DFT results

| formula | case | theory | remark | result |
|---|---|---|---|---|
| SiO2-covered 4H-SiC(11-20) | Si atom (bonded to 4 O at 1.61 to 1.62 Å; 3.6 Å from the defect's centre; 3.3 Å into the amorphous SiO2 from the other interface) at interstitial C (charge 0; 4.7 Å into the amorphous SiO2 from the interface) in a stack | PBEsol ΔSCF on HSE06 geometries | atoms' shifts narrowly missed their lab check; one small model of the interface; the frozen core made Si's shifts 12% too large in test molecules | E_B(Si 2p, with defect) − E_B(Si 2p, same atom without defect) 0.06 eV; Si 2p initial-state shift referenced to the same atom without the defect 0.10 eV; Si 2p chemical shift due to final-state effects, relative to the same atom in the defect-free system -0.04 eV |
| SiO2/Si(001) (model 3) | Si atom (bonded to 1 H at 1.47 Å and 3 Si at 2.32 to 2.33 Å; bonded to the added H; 2.1 Å into the Si from the interface) at a Si vacancy with added 3 H (charge -1; 3.3 Å into the Si from the interface) in a stack | r2SCAN ΔSCF on HSE06 geometries | atoms' shifts narrowly missed their lab check; one small model of the interface; the frozen core made Si's shifts 12% too large in test molecules | Si 2p core-level shift relative to the mean binding energy inside defect-free Si -0.53 eV |